Q: What does DFT (PBEsol) give for HfZr6VN8 (P2/m)?
A: The V-site bond length averaged over the 6 nearest neighbours is 2.193 Å.

Task: estimate the DFT (PBE) result for Ca2VTeO6 (No. 12).
Answer: V-site bond length averaged over the 6 nearest neighbours 1.963 Å